According to hybrid DFT (HSE06), the B<sub>Ga</sub>-N<sub>i</sub> complex in alpha-gallium nitride (charge 0, spin 1/2, about Cs symmetry, nucleus: Ga with 4 N at 1.91 to 1.95 Å, 3.64 Å from the atom with the most spin, mean of 2 alike) (remark: the isotropic part lacks core polarization) has an isotropic ⁶⁹Ga hyperfine coupling a of 12.4 MHz and an axial ⁶⁹Ga hyperfine coupling b (A∥ = a + 2b) of 1.08 MHz.
According to TASK, O interstitial near the amorphous Al<sub>2</sub>O<sub>3</sub>/amorphous InGaZnO<sub>4</sub> interface (2.3 Å into the amorphous InGaZnO4 from interface 1, bonded to 2 O at charge +2, bonded to 2 Ga + 1 Zn at charge -2) (remark: one site in one model; one charge is only metastable; the glass itself may hold the carrier; includes a wider rearrangement of the stack; the same calculation in HSE06 missed its lab check) has a transition level above valence band of amorphous InGaZnO4 (+2/+1) of -0.16 eV.
At the r²SCAN+rVV10 level, the reaction AlCl3(g) → AlCl2* + Cl* (dissociative adsorption) at two bonded surface atoms (bare Si and bare Si) on hydrogen-passivated silicon (110) surface outside the reaction site (1.25 nm² cell) (remark: the saddle covers only a later part of the step) shows a zero-point correction to the activation barrier (from the start of the path) of -0.01 eV and a zero-point correction to the transition-state energy (relative to the separated reactants) of 0.04 eV.
At the HSE06 (relaxed in HSE06) level, F on O's site in amorphous In-Ga-Zn oxide (In:Ga:Zn = 4:1:1) (at an O site originally bonded to Ga at 1.98 Å, In at 2.11 Å, In at 2.23 Å, In at 2.43 Å, Fermi level at the conduction band minimum, against ½F2 and ½O2) (remark: a learned potential made the glass; not checked against measurements; one site in one model) shows a formation energy (charge +1) of -1.25 eV.
According to PBE0-D3(BJ)/SMD//B3LYP-D4, the aqueous reaction Si(NHSiH<sub>3</sub>)<sub>2</sub>(OH)-OSiH<sub>3</sub> + H<sub>3</sub>O⁺ (acid hydrolysis of the Si-O bond, silicon oxynitride cluster model) (3 further explicit waters, etchant at 1 mol/L, associative path) (remark: this method missed its lab check) has a Gibbs energy barrier at 25 °C (largest rise from the reactants or any minimum reached first) of 65.8 kJ/mol and a log10 of the Eyring rate per bond in s⁻¹ (25 °C, 1 mol/L of etchant) of 1.3.
At the HSE06 ΔSCF on r²SCAN geometries level, the Al<sub>Si</sub>-S<sub>O</sub> complex in low quartz (silica) (charge -1, atom: Al with 3 O at 1.71 to 1.73 Å and 1 S at 2.21 Å, part of the defect) (remark: such values missed their lab check, which had only other elements) shows a core-level Al 2p binding-energy shift (relative to Al on Si's site at charge -1) of 0.10 eV.
At the B3LYP-D4/C-PCM level, the first intermediate of Al–N bond scission in Al(OH)<sub>2</sub>(H<sub>2</sub>O)-NHAl(OH)<sub>2</sub>(H<sub>2</sub>O) (AlN cluster model) by aqueous HF<sub>2</sub>⁻ (3 further explicit waters, etchant at 1 mol/L, a path on which the metal first binds the new group; at this point: with the bond whole and a new group other than water on the metal) shows a Al-N distance (bond to the leaving group) of 1.899 Å, a Al-F distance (new bond) of 1.707 Å and an angle between the new bond and the bond to the leaving group of 108 degrees.
According to r²SCAN ΔSCF on r²SCAN+rVV10 geometries, a C atom (bonded to 2 H, N and C) of intact adsorbed BuNH2 on bare TiN(100) (coverage 0.86 per nm²) (remark: not checked against measurements) has an initial-state part of the C 1s shift (relative to C bonded to 2 H, N and C in gaseous BuNH2, after adding the adsorbate-free surface's work function) of 0.99 eV.